Calculated properties

wurtzite ZnO (space group P63mc), K on Zn's site, charge -1, no free-carrier scattering, 1e20 defects/cm³, 300 K, relaxation-time approximation
functional: PBEsol (partly with r2SCAN force constants) + T-matrix and Boltzmann transport
remark: the same calculation in r2SCAN missed its lab check on dopants that give free carriers; the defect's scattering is probably a little low
frequency below which phonons carry 50% of the heat: 2.1 THz
cutoff phonon mean free path for 50% accumulation of κ_lat: 75 nm